Computed values

Calculations on HCOOH(ads) → HCOO(ads) + H(ads) on acetylacetonate-covered Ir(211) (1.6 ligands/nm²) (1.82 nm² cell, acac: acetylacetonate) with optB88-vdW//rev-vdW-DF2 (remark: the same calculation in rev-vdW-DF2 missed its lab check on clean surfaces' barriers; the layer has a lower arrangement that the search missed; counts from the reactant's rearranged layer; the top may be too high, as its layer is in a higher form than the reactant's; the search may have missed a lower arrangement of the layer; the clean surface's cell may differ in width) yield a change in transition-state energy from the clean surface, with both energies relative to the gas of 0.15 eV.